crystal & case & theory & remark & ¹¹⁹Sn isotropic hyperfine parameter [MHz] & anisotropic part (A∥ − a)/2 of the ¹¹⁹Sn hyperfine interaction [MHz] \\
\hline
tetragonal rutile tin(IV) oxide & Al-for-Sn substitution complexed with an Al-for-Sn substitution (AlSn–AlSn), charge 0, spin 1, about C1 symmetry, nucleus: Sn with 6 O at 2.02 to 2.23 Å, 3.74 Å from the atom with the most spin & PBEsol on HSE06 geometries & not a gapped ground state in this method; the isotropic part lacks core polarization & 67.3 & 2.16 \\